Task: estimate the optB88-vdW result for a neutral Sc interstitial in ScPdSi (space group P31m) (27-atom cell, from the pure elements) (remark: doubtful: it includes the strain energy of another functional's geometry).
Answer: defect formation energy 3.30 eV

Q: What does PET-OMat-S (machine-learned potential) give for a neutral Ca-on-Pd antisite defect in Ca2RhPdN (space group No. 123) (40-atom simulation cell, with respect to the elemental phases)?
A: The defect formation energy is 0.66 eV.

Task: estimate the vdW-DF3-opt2 result for a neutral Ti-on-Pd antisite defect (14-fold site) in Ti3Pd4 (space group No. 148) (Pd-rich environment, 28 atoms per supercell) (remark: doubtful: it includes the strain energy of another functional's geometry).
Answer: defect formation energy 2.22 eV

Q: What does DFT (r2SCAN) give for a neutral Bi-on-S antisite defect in a sheet of Bi2S2Se (35-atom simulation cell, with respect to the elemental phases)?
A: The defect formation energy is 1.72 eV.

Task: estimate the DFT (r2SCAN) result for a neutral Mg interstitial in rubidium magnesium chloride (RbMgCl3) (space group No. 221) (40-atom simulation cell, with respect to the elemental phases).
Answer: defect formation energy 4.39 eV

Q: What does hybrid DFT (HSE06) give for a neutral missing Mg atom in MgRh4Zn2In (space group No. 123) (32-atom simulation cell, with respect to the elemental phases) (remark: doubtful: it includes the strain energy of another functional's geometry)?
A: The defect formation energy is 3.86 eV.

Task: estimate the r2SCAN+SOC result for a neutral missing Y atom in Y2Pt4Al3Ge (space group No. 115) (30-atom simulation cell, with respect to the elemental phases) (remark: doubtful: it includes the strain energy of another functional's geometry).
Answer: defect formation energy 4.22 eV

Task: estimate the DFT (r2SCAN) result for a neutral missing Rh atom in LaRhPdSbAs (space group No. 129) (30-atom simulation cell, with respect to the elemental phases).
Answer: defect formation energy 1.48 eV

Task: estimate the DFT-PBEsol result for a neutral missing N atom (site 5 of 6) in Zr2Ti3CrN6 (space group No. 38) (24-atom simulation cell, with respect to the elemental phases).
Answer: defect formation energy 2.69 eV

Q: What does DFT (r2SCAN) give for a neutral missing Cd atom in BeCdSSe (space group No. 156) (36-atom simulation cell, with respect to the elemental phases)?
A: The defect formation energy is 1.95 eV.

Task: estimate the DFT-PBEsol result for a neutral Rh-on-Sc antisite defect in ScRh3C (space group No. 221) (35-atom simulation cell, with respect to the elemental phases).
Answer: defect formation energy 5.03 eV

Q: What does DFT (LDA) give for a neutral Nb vacancy in Nb2CN (space group Cmc21) (32-atom cell, from the pure elements) (remark: doubtful: it includes the strain energy of another functional's geometry)?
A: The defect formation energy is 5.03 eV.

Task: estimate the DFT (LDA) result for a neutral missing Ga atom (site 3 of 3) in In3Ga3As2Sb4 (space group No. 156) (36-atom simulation cell, with respect to the elemental phases) (remark: doubtful: it includes the strain energy of another functional's geometry).
Answer: defect formation energy 2.39 eV

Task: estimate the hybrid DFT (HSE06) result for a neutral In-on-Tl antisite defect in RbTlIn2I4 (space group No. 10) (32-atom simulation cell, with respect to the elemental phases).
Answer: defect formation energy 0.47 eV

Q: What does PET-OMat-S (machine-learned potential) give for a neutral Ba interstitial in Na2Ba2UO2S4 (space group P-1) (44-atom cell, from the pure elements)?
A: The defect formation energy is -1.89 eV.

Task: estimate the hybrid DFT (HSE06) result for a neutral missing Ga atom in GaAl3P3Sb (space group No. 156) (32-atom simulation cell, with respect to the elemental phases) (remark: doubtful: it includes the strain energy of another functional's geometry).
Answer: defect formation energy 4.22 eV

Q: What does DFT (LDA) give for a neutral missing Se atom in Sb2SeTe2 (space group No. 11) (40-atom simulation cell, with respect to the elemental phases)?
A: The defect formation energy is 1.39 eV.

Q: What does r2SCAN+rVV10 give for a neutral N interstitial in Ni6In2C (space group P4/mmm) (36-atom cell, from the pure elements) (remark: doubtful: the cell's symmetry or starting geometry may have kept it from a lower structure)?
A: The defect formation energy is 2.03 eV.

Q: What does DFT (r2SCAN) give for a neutral missing Pb atom (site 3 of 4) in Pb8S4SeTe3 (space group No. 2) (32-atom simulation cell, with respect to the elemental phases)?
A: The defect formation energy is 2.39 eV.

Task: estimate the hybrid DFT (HSE06) result for a neutral C interstitial defect in W2MoCrN4 (space group No. 187) (32-atom simulation cell, with respect to the elemental phases) (remark: doubtful: it includes the strain energy of another functional's geometry).
Answer: defect formation energy 3.29 eV

Task: estimate the DFT-PBEsol result for a neutral Au-on-Pd antisite defect in Pd4AuIn3 (space group No. 123) (32-atom simulation cell, with respect to the elemental phases).
Answer: defect formation energy 0.75 eV

Task: estimate the DFT (r2SCAN) result for a neutral Si-on-Sn antisite defect (site 3 of 5) in Si7Ge2Sn5 (space group No. 1) (42-atom simulation cell, with respect to the elemental phases).
Answer: defect formation energy -0.03 eV

Task: estimate the DFT (r2SCAN) result for a neutral Pd vacancy in Ti6PdIn (space group Pm-3) (32-atom cell, from the pure elements).
Answer: defect formation energy 4.40 eV

Task: estimate the DFT-PBEsol result for a neutral missing Sc atom (6-fold site) in MgSc4ZnO8 (space group No. 160) (28-atom simulation cell, with respect to the elemental phases).
Answer: defect formation energy 13.19 eV

Q: What does optB86b-vdW give for a neutral N interstitial defect in Mg14InGa (space group No. 123) (64-atom simulation cell, with respect to the elemental phases) (remark: doubtful: it includes the strain energy of another functional's geometry)?
A: The defect formation energy is -1.66 eV.

Task: estimate the SevenNet-0 (machine-learned potential) result for a neutral Mo interstitial in WMoS3Se (space group No. 8) (36-atom simulation cell, with respect to the elemental phases) (remark: doubtful: it includes the strain energy of another functional's geometry).
Answer: defect formation energy 2.32 eV

Task: estimate the DFT (r2SCAN) result for a neutral missing Ga atom (site 2 of 4) in Ga4Al4As7Sb (space group No. 8) (32-atom simulation cell, with respect to the elemental phases).
Answer: defect formation energy 3.07 eV

Q: What does hybrid DFT (HSE06) give for a neutral missing W atom in InWO4F (space group No. 12) (42-atom simulation cell, with respect to the elemental phases)?
A: The defect formation energy is 18.29 eV.

Task: estimate the SevenNet-l3i5 (machine-learned potential) result for a neutral Co vacancy (next to 1 Pd and 6 Te) in Co2PdNiTe6 (space group R3) (30-atom cell, from the pure elements).
Answer: defect formation energy 0.10 eV

Task: estimate the N12 result for a neutral Zn vacancy (12-fold site) in LaPt4Zn6 (space group P-6m2) (33-atom cell, from the pure elements) (remark: doubtful: it includes the strain energy of another functional's geometry).
Answer: defect formation energy 1.84 eV

Task: estimate the r2SCAN+rVV10 result for a neutral Fe-on-Nb antisite in NbFeNiGa (space group I-4m2) (32-atom cell, from the pure elements) (remark: doubtful: it includes the strain energy of another functional's geometry).
Answer: defect formation energy -0.01 eV

Q: What does HSE06+D3(BJ) give for a neutral missing Nb atom in TaNb2WS8 (space group No. 44) (24-atom simulation cell, with respect to the elemental phases) (remark: doubtful: it includes the strain energy of another functional's geometry)?
A: The defect formation energy is 6.74 eV.